Computed values

Fe$_{2}$PdO$_{5}$ [C2/c, monoclinic] by r2SCAN+U -> phonon contribution to the Helmholtz free energy (T = 50 K) 71 meV per atom, phonon contribution to the Helmholtz free energy (T = 100 K) 70 meV per atom, phonon contribution to the Helmholtz free energy (T = 200 K) 63 meV per atom, phonon contribution to the Helmholtz free energy (T = 298 K) 49 meV per atom, phonon contribution to the Helmholtz free energy (T = 600 K) -29 meV per atom, phonon contribution to the Helmholtz free energy (T = 1000 K) -188 meV per atom
AgCdInSe$_{3}$ [Cm, monoclinic] by r2SCAN+rVV10 -> phonon contribution to the Helmholtz free energy (T = 50 K) 21 meV per atom, phonon contribution to the Helmholtz free energy (T = 100 K) 13 meV per atom, phonon contribution to the Helmholtz free energy (T = 200 K) -17 meV per atom, phonon contribution to the Helmholtz free energy (T = 298 K) -58 meV per atom, phonon contribution to the Helmholtz free energy (T = 600 K) -227 meV per atom, phonon contribution to the Helmholtz free energy (T = 1000 K) -511 meV per atom
half-Heusler LiCdAs [F-43m, cubic] by r2SCAN -> phonon contribution to the Helmholtz free energy (T = 50 K) 31 meV per atom, phonon contribution to the Helmholtz free energy (T = 100 K) 27 meV per atom, phonon contribution to the Helmholtz free energy (T = 200 K) 7 meV per atom, phonon contribution to the Helmholtz free energy (T = 298 K) -24 meV per atom, phonon contribution to the Helmholtz free energy (T = 600 K) -161 meV per atom, phonon contribution to the Helmholtz free energy (T = 1000 K) -401 meV per atom
barium thiosilicate (Ba$_{2}$SiS$_{4}$) [P2$_{1}$/m, monoclinic] by r2SCAN+rVV10 -> phonon contribution to the Helmholtz free energy (T = 50 K) 38 meV per atom, phonon contribution to the Helmholtz free energy (T = 100 K) 34 meV per atom, phonon contribution to the Helmholtz free energy (T = 200 K) 15 meV per atom, phonon contribution to the Helmholtz free energy (T = 298 K) -14 meV per atom, phonon contribution to the Helmholtz free energy (T = 600 K) -144 meV per atom, phonon contribution to the Helmholtz free energy (T = 1000 K) -375 meV per atom
Ta$_{4}$Ni$_{2}$N [Fd-3m, cubic] by r2SCAN -> phonon contribution to the Helmholtz free energy (T = 50 K) 41 meV per atom, phonon contribution to the Helmholtz free energy (T = 100 K) 38 meV per atom, phonon contribution to the Helmholtz free energy (T = 200 K) 22 meV per atom, phonon contribution to the Helmholtz free energy (T = 298 K) -4 meV per atom, phonon contribution to the Helmholtz free energy (T = 600 K) -125 meV per atom, phonon contribution to the Helmholtz free energy (T = 1000 K) -343 meV per atom
Ge$_{2}$SbS$_{3}$ [P2$_{1}$/m, monoclinic] by r2SCAN+rVV10 -> phonon contribution to the Helmholtz free energy (T = 50 K) 32 meV per atom, phonon contribution to the Helmholtz free energy (T = 100 K) 27 meV per atom, phonon contribution to the Helmholtz free energy (T = 200 K) 6 meV per atom, phonon contribution to the Helmholtz free energy (T = 298 K) -25 meV per atom, phonon contribution to the Helmholtz free energy (T = 600 K) -164 meV per atom, phonon contribution to the Helmholtz free energy (T = 1000 K) -407 meV per atom
Tl$_{2}$TiCl$_{6}$ [Fm-3m, cubic] by r2SCAN+rVV10 -> phonon contribution to the Helmholtz free energy (T = 50 K) 24 meV per atom, phonon contribution to the Helmholtz free energy (T = 100 K) 16 meV per atom, phonon contribution to the Helmholtz free energy (T = 200 K) -13 meV per atom, phonon contribution to the Helmholtz free energy (T = 298 K) -53 meV per atom, phonon contribution to the Helmholtz free energy (T = 600 K) -218 meV per atom, phonon contribution to the Helmholtz free energy (T = 1000 K) -497 meV per atom
thallium dodecahydro-closo-dodecaborate (Tl$_{2}$B$_{12}$H$_{12}$) [Fm-3, cubic] by r2SCAN -> phonon contribution to the Helmholtz free energy (T = 50 K) 178 meV per atom, phonon contribution to the Helmholtz free energy (T = 100 K) 176 meV per atom, phonon contribution to the Helmholtz free energy (T = 200 K) 169 meV per atom, phonon contribution to the Helmholtz free energy (T = 298 K) 159 meV per atom, phonon contribution to the Helmholtz free energy (T = 600 K) 110 meV per atom, phonon contribution to the Helmholtz free energy (T = 1000 K) 4 meV per atom
Mg$_{3}$Te$_{2}$Se [Cc, monoclinic] by r2SCAN+rVV10 -> phonon contribution to the Helmholtz free energy (T = 50 K) 31 meV per atom, phonon contribution to the Helmholtz free energy (T = 100 K) 25 meV per atom, phonon contribution to the Helmholtz free energy (T = 200 K) 4 meV per atom, phonon contribution to the Helmholtz free energy (T = 298 K) -28 meV per atom, phonon contribution to the Helmholtz free energy (T = 600 K) -170 meV per atom, phonon contribution to the Helmholtz free energy (T = 1000 K) -416 meV per atom
MgZnSi$_{2}$P$_{4}$ [I-4, tetragonal] by r2SCAN -> phonon contribution to the Helmholtz free energy (T = 50 K) 54 meV per atom, phonon contribution to the Helmholtz free energy (T = 100 K) 52 meV per atom, phonon contribution to the Helmholtz free energy (T = 200 K) 42 meV per atom, phonon contribution to the Helmholtz free energy (T = 298 K) 23 meV per atom, phonon contribution to the Helmholtz free energy (T = 600 K) -74 meV per atom, phonon contribution to the Helmholtz free energy (T = 1000 K) -260 meV per atom
cobalt chromite spinel by r2SCAN+U -> phonon contribution to the Helmholtz free energy (T = 50 K) 76 meV per atom, phonon contribution to the Helmholtz free energy (T = 100 K) 75 meV per atom, phonon contribution to the Helmholtz free energy (T = 200 K) 69 meV per atom, phonon contribution to the Helmholtz free energy (T = 298 K) 58 meV per atom, phonon contribution to the Helmholtz free energy (T = 600 K) -13 meV per atom, phonon contribution to the Helmholtz free energy (T = 1000 K) -161 meV per atom
TlBi$_{3}$F$_{10}$ [Fm-3m, cubic] by r2SCAN -> phonon contribution to the Helmholtz free energy (T = 50 K) 33 meV per atom, phonon contribution to the Helmholtz free energy (T = 100 K) 29 meV per atom, phonon contribution to the Helmholtz free energy (T = 200 K) 9 meV per atom, phonon contribution to the Helmholtz free energy (T = 298 K) -21 meV per atom, phonon contribution to the Helmholtz free energy (T = 600 K) -156 meV per atom, phonon contribution to the Helmholtz free energy (T = 1000 K) -393 meV per atom
Ba$_{2}$Ag(PO$_{4}$)$_{2}$ [C2/m, monoclinic] by r2SCAN -> phonon contribution to the Helmholtz free energy (T = 50 K) 77 meV per atom, phonon contribution to the Helmholtz free energy (T = 100 K) 74 meV per atom, phonon contribution to the Helmholtz free energy (T = 200 K) 63 meV per atom, phonon contribution to the Helmholtz free energy (T = 298 K) 43 meV per atom, phonon contribution to the Helmholtz free energy (T = 600 K) -49 meV per atom, phonon contribution to the Helmholtz free energy (T = 1000 K) -224 meV per atom
Rb$_{2}$W$_{3}$O$_{9}$(TeO$_{3}$) [P31c, trigonal] by r2SCAN -> phonon contribution to the Helmholtz free energy (T = 50 K) 65 meV per atom, phonon contribution to the Helmholtz free energy (T = 100 K) 62 meV per atom, phonon contribution to the Helmholtz free energy (T = 200 K) 48 meV per atom, phonon contribution to the Helmholtz free energy (T = 298 K) 27 meV per atom, phonon contribution to the Helmholtz free energy (T = 600 K) -75 meV per atom, phonon contribution to the Helmholtz free energy (T = 1000 K) -264 meV per atom
BaGa$_{2}$As$_{2}$ [P2$_{1}$/c, monoclinic] by r2SCAN+rVV10 -> phonon contribution to the Helmholtz free energy (T = 50 K) 25 meV per atom, phonon contribution to the Helmholtz free energy (T = 100 K) 20 meV per atom, phonon contribution to the Helmholtz free energy (T = 200 K) -3 meV per atom, phonon contribution to the Helmholtz free energy (T = 298 K) -38 meV per atom, phonon contribution to the Helmholtz free energy (T = 600 K) -187 meV per atom, phonon contribution to the Helmholtz free energy (T = 1000 K) -445 meV per atom
YBiO$_{4}$ [C2/c, monoclinic] by r2SCAN -> phonon contribution to the Helmholtz free energy (T = 50 K) 60 meV per atom, phonon contribution to the Helmholtz free energy (T = 100 K) 59 meV per atom, phonon contribution to the Helmholtz free energy (T = 200 K) 48 meV per atom, phonon contribution to the Helmholtz free energy (T = 298 K) 30 meV per atom, phonon contribution to the Helmholtz free energy (T = 600 K) -62 meV per atom, phonon contribution to the Helmholtz free energy (T = 1000 K) -241 meV per atom
V$_{4}$Al$_{23}$ [P6$_{3}$/mmc, hexagonal] by r2SCAN -> phonon contribution to the Helmholtz free energy (T = 50 K) 47 meV per atom, phonon contribution to the Helmholtz free energy (T = 100 K) 45 meV per atom, phonon contribution to the Helmholtz free energy (T = 200 K) 35 meV per atom, phonon contribution to the Helmholtz free energy (T = 298 K) 15 meV per atom, phonon contribution to the Helmholtz free energy (T = 600 K) -85 meV per atom, phonon contribution to the Helmholtz free energy (T = 1000 K) -277 meV per atom
sulvanite copper niobium sulfide by r2SCAN -> phonon contribution to the Helmholtz free energy (T = 50 K) 39 meV per atom, phonon contribution to the Helmholtz free energy (T = 100 K) 35 meV per atom, phonon contribution to the Helmholtz free energy (T = 200 K) 19 meV per atom, phonon contribution to the Helmholtz free energy (T = 298 K) -8 meV per atom, phonon contribution to the Helmholtz free energy (T = 600 K) -130 meV per atom, phonon contribution to the Helmholtz free energy (T = 1000 K) -352 meV per atom
Gd$_{2}$Ti$_{4}$O$_{11}$ [C2/c, monoclinic] by r2SCAN -> phonon contribution to the Helmholtz free energy (T = 50 K) 69 meV per atom, phonon contribution to the Helmholtz free energy (T = 100 K) 68 meV per atom, phonon contribution to the Helmholtz free energy (T = 200 K) 59 meV per atom, phonon contribution to the Helmholtz free energy (T = 298 K) 44 meV per atom, phonon contribution to the Helmholtz free energy (T = 600 K) -39 meV per atom, phonon contribution to the Helmholtz free energy (T = 1000 K) -204 meV per atom
BaAl$_{2}$Se$_{2}$S$_{2}$ [Cccm, orthorhombic] by r2SCAN+rVV10 -> phonon contribution to the Helmholtz free energy (T = 50 K) 39 meV per atom, phonon contribution to the Helmholtz free energy (T = 100 K) 35 meV per atom, phonon contribution to the Helmholtz free energy (T = 200 K) 17 meV per atom, phonon contribution to the Helmholtz free energy (T = 298 K) -11 meV per atom, phonon contribution to the Helmholtz free energy (T = 600 K) -138 meV per atom, phonon contribution to the Helmholtz free energy (T = 1000 K) -364 meV per atom
calcium phosphide (Ca$_{3}$P$_{2}$) [Ia-3, cubic] by r2SCAN+rVV10 -> phonon contribution to the Helmholtz free energy (T = 50 K) 36 meV per atom, phonon contribution to the Helmholtz free energy (T = 100 K) 33 meV per atom, phonon contribution to the Helmholtz free energy (T = 200 K) 18 meV per atom, phonon contribution to the Helmholtz free energy (T = 298 K) -8 meV per atom, phonon contribution to the Helmholtz free energy (T = 600 K) -129 meV per atom, phonon contribution to the Helmholtz free energy (T = 1000 K) -349 meV per atom
TlAgI$_{2}$ [I4/mcm, tetragonal] by r2SCAN+rVV10 -> phonon contribution to the Helmholtz free energy (T = 50 K) 8 meV per atom, phonon contribution to the Helmholtz free energy (T = 100 K) -6 meV per atom, phonon contribution to the Helmholtz free energy (T = 200 K) -49 meV per atom, phonon contribution to the Helmholtz free energy (T = 298 K) -104 meV per atom, phonon contribution to the Helmholtz free energy (T = 600 K) -318 meV per atom, phonon contribution to the Helmholtz free energy (T = 1000 K) -662 meV per atom
Ba$_{4}$InTaO$_{8}$ [Cmmm, orthorhombic] by r2SCAN -> phonon contribution to the Helmholtz free energy (T = 50 K) 48 meV per atom, phonon contribution to the Helmholtz free energy (T = 100 K) 45 meV per atom, phonon contribution to the Helmholtz free energy (T = 200 K) 29 meV per atom, phonon contribution to the Helmholtz free energy (T = 298 K) 5 meV per atom, phonon contribution to the Helmholtz free energy (T = 600 K) -109 meV per atom, phonon contribution to the Helmholtz free energy (T = 1000 K) -317 meV per atom
NaZnHP$_{2}$O$_{7}$ [P-1, triclinic] by r2SCAN -> phonon contribution to the Helmholtz free energy (T = 50 K) 104 meV per atom, phonon contribution to the Helmholtz free energy (T = 100 K) 102 meV per atom, phonon contribution to the Helmholtz free energy (T = 200 K) 94 meV per atom, phonon contribution to the Helmholtz free energy (T = 298 K) 80 meV per atom, phonon contribution to the Helmholtz free energy (T = 600 K) 7 meV per atom, phonon contribution to the Helmholtz free energy (T = 1000 K) -139 meV per atom
B19 VPt by r2SCAN -> phonon contribution to the Helmholtz free energy (T = 50 K) 32 meV per atom, phonon contribution to the Helmholtz free energy (T = 100 K) 29 meV per atom, phonon contribution to the Helmholtz free energy (T = 200 K) 12 meV per atom, phonon contribution to the Helmholtz free energy (T = 298 K) -16 meV per atom, phonon contribution to the Helmholtz free energy (T = 600 K) -144 meV per atom, phonon contribution to the Helmholtz free energy (T = 1000 K) -373 meV per atom